Computed values

a single O adatom on bare β-Mo2N(001) was studied in transition-state theory on RPBE with rev-vdW-DF2's prefactor (remark: the same calculation in r2SCAN+rVV10 missed its lab check on barriers), where its per-path rate constant for hopping in the direction with the second-lowest barrier at 25 °C equals 1.4e+06 s⁻¹, its per-path rate constant for hopping in the direction with the second-lowest barrier at 100 °C equals 3.3e+07 s⁻¹, its per-path rate constant for hopping in the direction with the second-lowest barrier at 250 °C equals 1.2e+09 s⁻¹ and its per-path rate constant for hopping in the direction with the second-lowest barrier at 400 °C equals 8.7e+09 s⁻¹.
Within transition-state theory on PBEsol, a lone Na adatom on the dehydroxylated, siloxane-reconstructed α-quartz SiO2(0001) surface (remark: the same calculation in r2SCAN+rVV10 missed its lab check on barriers; the search for paths was incomplete; a saddle lies slightly off the traced path; the prefactor is assumed, and may be tenfold off) is found to have a per-path rate constant for hopping in the direction with the second-lowest barrier at 25 °C of 1.5e+10 s⁻¹, a per-path rate constant for hopping in the direction with the second-lowest barrier at 100 °C of 6.5e+10 s⁻¹ and a per-path rate constant for hopping in the direction with the second-lowest barrier at 250 °C of 3.6e+11 s⁻¹.
a Zr adatom on W(100) was studied in transition-state theory on RPBE with r2SCAN+rVV10's prefactor (remark: the same calculation in r2SCAN+rVV10 missed its lab check on barriers), where its per-path rate constant for hopping in the direction with the second-lowest barrier at 25 °C equals 4.7e-10 s⁻¹, its per-path rate constant for hopping in the direction with the second-lowest barrier at 100 °C equals 1.1e-05 s⁻¹, its per-path rate constant for hopping in the direction with the second-lowest barrier at 250 °C equals 1.1 s⁻¹ and its per-path rate constant for hopping in the direction with the second-lowest barrier at 400 °C equals 670 s⁻¹.
Within transition-state theory on rev-vdW-DF2 with r2SCAN+rVV10's prefactor, a Fe monomer on bare NiAl(110) (remark: the same calculation in r2SCAN+rVV10 missed its lab check on barriers) is found to have a per-path rate constant for hopping in the direction with the second-lowest barrier at 25 °C of 13000 s⁻¹, a per-path rate constant for hopping in the direction with the second-lowest barrier at 100 °C of 640000 s⁻¹, a per-path rate constant for hopping in the direction with the second-lowest barrier at 250 °C of 5.2e+07 s⁻¹ and a per-path rate constant for hopping in the direction with the second-lowest barrier at 400 °C of 6e+08 s⁻¹.
Within transition-state theory on r2SCAN+rVV10, a single Sn adatom on a bare wurtzite ZnO (10-10) slab (remark: this method missed its lab check on barriers; the adatom is metastable, as it's lower once it enters or rearranges the surface; assumes that the spin changes freely along the path) is found to have a per-path rate constant for hopping in the direction with the second-lowest barrier at 25 °C of 8.8e-11 s⁻¹, a per-path rate constant for hopping in the direction with the second-lowest barrier at 100 °C of 3.9e-06 s⁻¹, a per-path rate constant for hopping in the direction with the second-lowest barrier at 250 °C of 0.79 s⁻¹ and a per-path rate constant for hopping in the direction with the second-lowest barrier at 400 °C of 690 s⁻¹.
Within transition-state theory on r2SCAN+rVV10, an isolated Ti adatom on strained Cu(110) (in-plane ε_xx = ε_yy = −1.5%) (remark: not checked against measurements) is found to have a per-path rate constant for hopping in the direction with the second-lowest barrier at 25 °C of 1.4e-12 s⁻¹, a per-path rate constant for hopping in the direction with the second-lowest barrier at 100 °C of 1.2e-07 s⁻¹, a per-path rate constant for hopping in the direction with the second-lowest barrier at 250 °C of 0.052 s⁻¹ and a per-path rate constant for hopping in the direction with the second-lowest barrier at 400 °C of 69 s⁻¹.
a single Na adatom on Si(100)-(2×1), with one OH and one H on each dimer, and every OH on the same side of the row was studied in transition-state theory on rev-vdW-DF2 with r2SCAN+rVV10's prefactor (remark: the same calculation in r2SCAN+rVV10 missed its lab check on barriers; a lower route may have been missed), where its per-path rate constant for hopping in the direction with the second-lowest barrier at 25 °C equals 0.0047 s⁻¹, its per-path rate constant for hopping in the direction with the second-lowest barrier at 100 °C equals 4.4 s⁻¹, its per-path rate constant for hopping in the direction with the second-lowest barrier at 250 °C equals 10000 s⁻¹ and its per-path rate constant for hopping in the direction with the second-lowest barrier at 400 °C equals 780000 s⁻¹.
Within transition-state theory on PBEsol with r2SCAN+rVV10's prefactor, a single W adatom on bare AlN(10-10) (remark: the same calculation in r2SCAN+rVV10 missed its lab check on barriers; assumes that the spin changes freely along the path) is found to have a per-path rate constant for hopping in the direction with the second-lowest barrier at 25 °C of 5.2e-34 s⁻¹, a per-path rate constant for hopping in the direction with the second-lowest barrier at 100 °C of 1.2e-24 s⁻¹, a per-path rate constant for hopping in the direction with the second-lowest barrier at 250 °C of 5.9e-14 s⁻¹ and a per-path rate constant for hopping in the direction with the second-lowest barrier at 400 °C of 5e-08 s⁻¹.